Computed values

## FeCoPd$_2$ (space group I4/mmm), (100) facet, d$_{slab}$ = 7.5 Å
DFT (r2SCAN) results
DOS within ~0.2 eV of E$_F$: 0.742 states/eV per atom
spin polarization near E$_F$: -66.79 %
highest spin magnetic moment among all atomic sites: 3.365 μ_B

## Ta$_2$NbSi$_2$ (space group P4/mbm)
DFT-LDA results
DOS within ~0.4 eV of E$_F$: 0.567 states/eV per atom

## Hf$_3$TiN$_4$ (space group P4/mmm), neutral nitrogen-site vacancy (VN) (next to 2 Hf and 4 Ti), simulation box of 32 atoms
DFT (r2SCAN) results
DOS within ~0.4 eV of E$_F$: 0.334 states/eV per atom

## Ag$_6$Cu$_3$Al$_2$Sn$_4$ (space group C2/m)
rVV10 results
remark: doubtful: the cell and its end members may not have kept one structure
ΔH$_{mix}$ relative to Ag$_2$CuSn$_2$ (I4/mmm) and Ag$_2$CuAl$_2$ (I4/mmm): 34.67 meV/atom

## Na2ThAg2Se4 (space group C2/m), (001) surface, 20.8 Å film
hybrid DFT (HSE06) results
ionization potential: 4.44 eV

## CoNi (space group C2/m), (001) facet, d$_{slab}$ = 3.8 Å
PBEsol+SOC results
DOS within ~0.2 eV of E$_F$: 1.460 states/eV per atom
highest spin magnetic moment among all atomic sites: 1.748 μ_B
largest absolute orbital contribution to an atom's magnetic moment: 0.092 μ_B

## cesium scandium double molybdate (space group P$\bar{3}$m1), molybdenum-site tantalum (TaMo), 1 of 6 replaced
r2SCAN+rVV10 results
total magnetization of the cell: 1 μ_B
highest spin magnetic moment among all atomic sites: 0.487 μ_B

## CaAg$_2$Ge$_2$ (space group I4/mmm), (100) facet, d$_{slab}$ = 8.6 Å
r2SCAN+rVV10 results
remark: doubtful
DOS within ~0.2 eV of E$_F$: 0.412 states/eV per atom

## Ge$_2$STe (space group R3m), (11$\bar{2}$0) facet, d$_{slab}$ = 6.0 Å
revTPSS results
conduction band minimum below the vacuum level: 4.21 eV

## Nb$_2$Mn$_3$Al (space group P6$_3$/mmc)
DFT (r2SCAN) results
net magnetization: 0.79 Bohr magnetons per atom

## RhPdAgIn (space group F$\bar{4}$3m)
DFT (PBEsol) results
ΔH$_f$: -0.26 eV per atom

## TiRhGe (space group P63/mmc)
r2SCAN+D3(BJ) results
DOS within ~0.2 eV of E$_F$: 0.577 states/eV per atom

## RhSbSe$_4$ (space group C2/m), sheet, 1 layer thick
r2SCAN+D3(BJ) results
theoretical bandgap: 0.90 eV

## GeAl2O4 (space group Ama2), neutral O vacancy (site 3 of 3), 42-atom cell, from the pure elements
DFT (PBEsol) results
formation enthalpy: 5.89 eV

## Sc4Ga2O, (100) film, about 8 Å thick (on the ordered crystal's own axes), with Al for the outermost Sc
DFT (r2SCAN) results
WF: 3.76 eV

## NaAgIn$_2$Te$_4$ (space group I$\bar{4}$), neutral sodium-site vacancy (VNa), 32 atoms per supercell, pure elements as reference
hybrid DFT (HSE06) results
remark: doubtful: it includes the strain energy of another functional's geometry
formation enthalpy: 2.83 eV

## full-Heusler Ba$_2$AuSb, (110) facet, d$_{slab}$ = 14.3 Å
DFT (r2SCAN) results
conduction band minimum below the vacuum level: 2.45 eV

## Mn$_2$Ga$_2$Sn, (0001) film, ≈15-Å-thick layer with the outermost Ga substituted by Al, indices in the ordered crystal's lattice basis
DFT (r2SCAN) results
WF: 4.26 eV

## MgCd$_3$S$_2$Se$_2$ (space group R3m), (11$\bar{2}$0) facet, d$_{slab}$ = 6.3 Å
MACE-MPA-0 (machine-learned potential) results
specific surface energy: 0.35 J m-2

## Sr$_3$Ga$_3$Si$_2$SbO$_{14}$ (space group P321), gallium-site lead (PbGa), 1 of 6 replaced
hybrid DFT (HSE06) results
theoretical largest spacing between adjacent energy levels near the Fermi level: 2.425 eV
theoretical energy gap between occupied and unoccupied states: 1.296 eV
total magnetization of the cell: 1 μ_B
highest spin magnetic moment among all atomic sites: 0.192 μ_B

## Ta$_4$InC$_2$As (space group P$\bar{6}$m2)
r2SCAN+SOC results
DOS within ~0.4 eV of E$_F$: 0.362 states/eV per atom

## In$_3$Al$_2$N$_4$As (space group R3m), (11$\bar{2}$0) facet, d$_{slab}$ = 7.0 Å
r2SCAN+SOC results
remark: doubtful: it includes the strain energy of another functional's geometry
specific surface energy: 0.97 J m-2

## Ti$_3$Co$_2$Au$_3$ (space group P$\bar{6}$2m), (10$\bar{1}$0) facet, d$_{slab}$ = 11.8 Å
HSEsol results
theoretical bandgap: 0.00 eV

## VNbO$_4$ (space group C2/m), (001) facet, d$_{slab}$ = 18.7 Å
hybrid DFT (HSE06) results
theoretical bandgap: 2.38 eV

## Zn$_6$AgTi$_7$O$_{21}$ (space group P1), intermediate pair configuration
hybrid DFT (HSE06) results
theoretical largest spacing between adjacent energy levels near the Fermi level: 2.349 eV
theoretical energy gap between occupied and unoccupied states: 1.310 eV
total magnetization of the cell: 2 μ_B
highest spin magnetic moment among all atomic sites: 0.769 μ_B

## Pt$_2$Ni (space group I4/mmm), (100) facet, d$_{slab}$ = 6.8 Å
N12 results
remark: doubtful: it includes the strain energy of another functional's geometry
specific surface energy: 2.20 J m-2

## Ba$_2$Pt$_5$Au$_5$ (space group Pmmm)
hybrid DFT (HSE06) results
DOS within ~0.4 eV of E$_F$: 0.305 states/eV per atom
arithmetic mean of the Voigt and Reuss shear moduli: 50.55 GPa
Young's modulus (Voigt–Reuss–Hill average): 133.3 GPa
Poisson's ratio from the Hill-averaged bulk and shear moduli: 0.319

## Ba$_2$Pd$_6$AlSb (space group R$\bar{3}$m), (11$\bar{2}$0) facet, d$_{slab}$ = 10.3 Å
DFT (PBEsol) results
remark: doubtful: the cell's symmetry or starting geometry may have kept it from a lower structure
WF: 4.09 eV

## dipotassium hexafluoronickelate (space group Fm$\bar{3}$m), (110) facet, d$_{slab}$ = 11.4 Å
HISS results
ionization potential: 11.09 eV

## Hf$_2$RuSi$_2$ (space group C2/m), neutral hafnium-site vacancy (VHf) (16-fold site), 30 atoms per supercell, pure elements as reference
hybrid DFT (HSE06) results
remark: doubtful: it includes the strain energy of another functional's geometry
formation enthalpy: 4.26 eV

## Cd$_5$Zn$_3$SSe$_7$ (space group R3m), neutral zinc-site vacancy (VZn) (site 3 of 3), simulation box of 48 atoms
DFT (r2SCAN) results
theoretical energy gap between occupied and unoccupied states: 0.000 eV

## MgMn$_2$Cl$_6$ (space group C2/m), sheet, 2 monolayers
DFT-LDA results
remark: not the ground state
conduction band minimum below the vacuum level: 4.79 eV